Simulation summary

Compound; Space group; Method; Remark; Excess enthalpy over a mechanical mixture of I4/mmm NiSn4 and I4/mmm NiPb4 [meV/atom]
NiSn3Pb; C2221; PET-OMat-S (machine-learned potential); doubtful: the cell and its end members may not have kept one structure; 4.771